formula & symmetry & system & method & result \\
\hline
ordered GaAs$_{0.25}$P$_{0.75}$ & P-43m, cubic & - & GGA-PBEsol & density 4.481 g/cm³; mean distance to the nearest neighbour 2.371 Å; lattice constant a 5.491 Å; mean distance from P to its 4 nearest neighbours 2.364 Å; mean distance from As to its 4 nearest neighbours 2.420 Å \\
(11-20) MgHgZnS$_{3}$ surface & P3m1, trigonal & 4.0 Å thick film & HSE06@PBE & electron affinity 3.23 eV \\